Calculated properties

With r2SCAN+D3(BJ)+SOC, we obtain for the ordered TiGe0.5Si1.5 (110) surface in Pmm2 (4.5 Å film) a vacuum work function of 3.9 eV. Calculations on ordered Pb4MgTe0.5S2.5Se2 in Amm2 with DFT-PBEsol yield a reciprocal of the direction-averaged inverse hole effective mass of 0.233 mₑ. With DFT-HSE06, we obtain for the Nb3W (0001) surface in R-3m (5.6 Å film) (remark: doubtful) a DOS near E_F (about ±0.2 eV) of 0.727 states/eV per atom. With DFT-HSE06, we obtain for a neutral Cd vacancy (site 2 of 4) in MgCd4ZnS6 in Pm (24-atom cell) a calculated largest energy gap near the Fermi level of 1.829 eV, a calculated energy gap between occupied and unoccupied states of 0.000 eV, a net magnetic moment of the simulation cell (spin only) of 2 μB and a largest local magnetic moment (spin contribution) of 0.336 μB. Calculations on the RbTl2F7 (100) surface in Cmmm (13.8 Å film) with DFT-HSE06 yield a calculated bandgap of 3.8 eV. Calculations on a neutral Hf antisite on the Ti site (next to 4 S and 2 Se) in a sheet of ordered Hf0.6Ti0.4S0.8Se1.2 (30-atom cell, from the pure elements) with DFT-HSE06 (remark: doubtful: it includes the strain energy of another functional's geometry) yield a defect formation energy of -0.9 eV. Calculations on ZrMoO5 in C2/c with DFT-r2SCAN yield an average electron effective mass of 1.12 mₑ. Calculations on Ba incorporated on the Rb sublattice in RbNa2Au3Bi2 in R-3m (1 in 4) with DFT-HSE06 yield a calculated largest energy gap near the Fermi level of 0.251 eV and a calculated energy gap between occupied and unoccupied states of 0.000 eV. Calculations on W2IrRh in P4/mmm with DFT-r2SCAN yield an E_f of -0.2 eV/atom. Calculations on Ta incorporated on the Nb sublattice in 3R-niobium diselenide (25% Ta) with optB86b-vdW (remark: doubtful: the cells may differ in a second way, such as a distortion that only some of them made, so their differences needn't come from the stated change) yield a DOS near E_F (about ±0.4 eV) of 0.705 states/eV per atom. Calculations on Ru incorporated on the Nb sublattice in ilmenite lithium niobate (1 in 8) with r2SCAN+D3(BJ)-ATM yield a net magnetic moment of the simulation cell (spin only) of 3 μB and a largest local magnetic moment (spin contribution) of 1.659 μB. Calculations on L12 TaRh3 in Pm-3m with DFT-PBEsol yield a DOS near E_F (about ±0.2 eV) of 0.517 states/eV per atom and a mean carrier speed at the Fermi energy of 5.390 10⁵ m/s. With DFT (LDA), we obtain for the Ti2NbAl3 (11-20) surface in P-3m1 (6.8 Å film) a calculated bandgap of 0.0 eV. Calculations on Zr2VAuN in P4/mmm with SOGGA yield an E_f of -1.0 eV/atom. Calculations on Ca4AuAgN2 in Amm2 with DFT-HSE06 (remark: doubtful: the gap is so narrow that the bands may be crossed or inverted) yield a calculated minimum direct energy gap of 0.227 eV. Calculations on a neutral Mg antisite on the P site in BaMg2P2 in I4/mmm (45-atom cell, from the pure elements) with AM05 (remark: doubtful: it includes the strain energy of another functional's geometry) yield a defect formation energy of 3.7 eV.